| compound | space group | functional | result |
|---|---|---|---|
| BaY2PdSe4 | Cmcm, orthorhombic | r2SCAN+rVV10 | cell volume per atom 25.7 Å^3/atom |
| LaIn2AlS6 | C2/c | r2SCAN+rVV10 | electron effective mass at 24° from [101] 0.57 m_e; electron mass parallel to the b-axis 0.63 m_e; electron effective mass at 9° from [10−1] 1.9 m_e |
| NaTl3In2Br6 | C2/m, monoclinic | r2SCAN+rVV10 | number of 6s electrons per thallium atom in filled states 1.9; thallium 6s band centre (filled states only, valence band top at zero) -4.35 eV; number of 6p electrons per thallium atom in filled states 0.8; number of 5s electrons per indium atom in filled states 1.9; indium 5s band centre (filled states only, valence band top at zero) -2.52 eV; number of 5p electrons per indium atom in filled states 0.9 |
| Ti2Ni2GaBi | I-42d, tetragonal | r2SCAN | me* (∥ ab) 0.78 m_e; effective electron mass in the c direction 1.5 m_e |
| Nb3W13 | Amm2, orthorhombic | r2SCAN | density of states at the Fermi level with spin-orbit coupling 0.37 per eV per atom; atomisation energy per atom including spin-orbit effects 7.40 eV/atom |
| Zr3Nb2Sn3 | P6_3/mcm, hexagonal | r2SCAN | number of 5p electrons per tin atom in filled states 2.9; occupied Sn 5p band centre relative to EF -3.13 eV |
| BaAg2SiTe2S2 | C2, monoclinic | HSE06 | calculated energy band gap 1.31 eV |
| BaPd5As3 | Cmcm, orthorhombic | r2SCAN | hyperbolic bandwidth 0.00 eV; average interband ε₂ between 800 and 2500 nm 36 |
| Mg2Ni2Sn | Immm | r2SCAN | modulus of rigidity 39.0 GPa; modulus of elasticity 102 GPa; Poisson ratio 0.31; ρ 5.72 g/cm^3; B 83.4 GPa; universal elastic anisotropy index 1.6 |
| Zr7O11N2 | P1, triclinic | r2SCAN+SOC | valence-band spin splitting 0.00 meV; energy separation of the spin-split conduction bands 0.00 meV |
| NiAu3Sn6 | P2_1/c, monoclinic | r2SCAN | N(EF) 0.39 per eV per atom |
| Ra4AcMn3O12 | R-3m, rhombohedral | r2SCAN+U | density of states at the Fermi level with spin-orbit coupling 0.39 per eV per atom |